Computed values

a free-standing (110) film of 5 cation layers cut from tetragonal (P42/nmc) Hf0.5Zr0.5O2, indexed on a 3.6 × 3.6 × 5.2 Å cell, Hf and Zr in alternate planes, bare | r2SCAN on r2SCAN+rVV10 geometries (remark: not checked against measurements; the film left that phase as it relaxed, and what it became depends on the search) | slab energy in excess of the bulk crystal divided by the total area of both surfaces: 1.310 J/m^2 | energy with respect to the bulk monoclinic (P21/c) phase: 543.0 meV per cation | absolute value of the vacuum-level discontinuity across the film: 0.08 eV
substrate-free HfO2 film 5 cation layers thick, cut parallel to the (101) plane of the tetragonal P42/nmc crystal, indexed on a 3.6 × 3.6 × 5.2 Å cell, in-plane lattice relaxed, with areas as cut, bare | r2SCAN+rVV10 (remark: not checked against measurements; the film left that phase as it relaxed, and what it became depends on the search) | slab energy in excess of the bulk crystal divided by the total area of both surfaces: 1.101 J/m^2 | energy with respect to the bulk monoclinic (P21/c) phase: 434.9 meV per cation | absolute value of the vacuum-level discontinuity across the film: 0.01 eV